DFT results

bare monoclinic HfO2(001), Cl atom (in Cl4Ta; bonded to Ta, and to Hf of the surface; one of 2 alike) of reacted TaCl5 (split into Cl4Ta (on Hf and O) and Cl (on Hf)), coverage 0.95 per nm²
functional: HSE06 ΔSCF on r2SCAN+rVV10 geometries
remark: not checked against measurements; the surface is metastable, as it has a lower form; other products may be lower
core-level Cl 2p3/2 binding-energy shift relative to Cl bonded to Ta in gaseous TaCl5, a mean over 5 such atoms: -1.31 eV

β-Si3N4(0001) slab terminated by 6.0 NH2 and 6.0 NH per square nanometer of surface, Cl atom (in Cl4H5HfN3Ta; bonded to Ta; Cl-Ta 2.40 Å) of the adsorbed product of the step Hf-N-H* + TaCl5 → Hf-N-TaCl4* + HCl (earlier: HfCl4 binds at N-H and loses Cl as HCl, then NH3 replaces the grafted group's Cl with NH2, releasing HCl (three times)), areal coverage of 0.67 per square nanometer
functional: r2SCAN ΔSCF on r2SCAN+rVV10 geometries
remark: not checked against measurements; the product may have lower forms
core-level Cl 2p3/2 binding-energy shift relative to Cl bonded to Ta in gaseous TaCl5, a mean over 5 such atoms: -4.72 eV
ΔE_IS(Cl 2p3/2) relative to Cl bonded to Ta in gaseous TaCl5, averaged over 5 such Cl atoms: -3.88 eV
ΔBE_final(Cl 2p3/2) vs. Cl bonded to Ta in gas-phase TaCl5, averaged over 5 atoms of this kind: -0.84 eV

amorphous InGaZnO4 with 6.9 OH per nm², Cl atom (in Cl2HOSi; bonded to Si; one of 2 alike) of the adsorbed product of the step O-SiCl3* + H2O → O-SiCl2(OH)* + HCl (earlier: SiCl4 binds at O-H and loses Cl as HCl), coverage 0.86 per nm²
functional: PBEsol ΔSCF on r2SCAN+rVV10 geometries
remark: not checked against measurements; one small patch, and a learned potential made the glass; the surface is metastable, as it has a lower form; the product may have lower forms
Cl 2p3/2 XPS chemical shift referenced to the Cl atom bonded to Si in the free SiCl4 molecule: -1.75 eV

clean diamond(100)-(2×1) surface with symmetric dimers, Cl atom (bonded to C of the surface) of reacted BCl3 (split into BCl2 (on C) and Cl (on C)), areal coverage of 0.99 per square nanometer
functional: PBEsol ΔSCF on r2SCAN+rVV10 geometries
remark: not checked against measurements; other products may be lower
Cl 2p3/2 XPS chemical shift referenced to the Cl atom bonded to B in the free BCl3 molecule: -1.71 eV